First-principles data

## AlCoMnTa (F4̄3m)
GAM results
GH: 136.4 GPa
Hill-averaged Young's modulus: 335.4 GPa
elastic stiffness constant C11: 369.5 GPa
elastic stiffness constant C12: 125.0 GPa
elastic stiffness constant C44: 146.8 GPa
Poisson's ratio νH in the Hill approximation: 0.229